* diamond-cubic Ge, substitutional silicon atom next to a substitutional nitrogen atom (Si_Ge–N_Ge), at the measured lattice, charge -1, atom: Ge with 1 N at 1.97 Å and 3 Ge at 2.45 to 2.54 Å, 2.0 Å from the defect: r2SCAN ΔSCF (remark: such values missed their lab check; one k-point can split like atoms by about 0.3 eV) Ge 2p BE shift vs. pristine crystal 0.34 eV, Ge 2p BE shift due to initial-state effects, relative to the perfect lattice 0.24 eV, final-state contribution to the Ge 2p core-level shift relative to the perfect crystal 0.10 eV
* Ge-doped polar orthorhombic ZrO2 (Pca2₁) with Ge on 6.25% of cation sites, fully relaxed, single Zr30Ge2O64 SQS: r²SCAN (remark: not checked against measurements) average ion-clamped dielectric constant ε∞ 4.97
* amorphous InGaZnO4 (cooled at 270 K/ps), O atom (neighbours Ga at 1.79 Å (which has 4 O), Ga at 1.82 Å (4 O), In at 2.55 Å (4 O); 2.3 Å from the defect) at an O vacancy (charge 0; the missing O was bonded to 2 In and 1 Ga; nearest metals In at 1.0 Å, In at 2.2 Å, Ga at 2.9 Å, Ga at 3.4 Å and Zn at 3.7 Å): HSE06 on r2SCAN geometries (remark: such values missed their lab check; a learned potential made the glass; the structure isn't a minimum in HSE06) NQCC C_Q for ¹⁷O -6.23 MHz, quadrupolar asymmetry parameter ηQ 0.54
* β-RuP4 (P-1, triclinic): RPBE//rev-vdW-DF2 (remark: not checked against measurements) E_f (from solid Ru and black phosphorus) -0.5 eV/atom